Computed values

With r2SCAN+rVV10, we obtain for KTl3In2Cl6 (space group C2/m) a formation energy of -1.27 eV/atom.
Calculations on AlHf₂Zn₂ (space group P4/mbm, #127) with r2SCAN yield a formation energy of -0.34 eV/atom.
Calculations on BaH₉Tc (space group P6₃/mmc, #194) with r2SCAN yield a formation energy of -0.30 eV/atom.
With r2SCAN, we obtain for LaNi₂Sc (space group Amm2, #38) a formation energy of -0.30 eV/atom.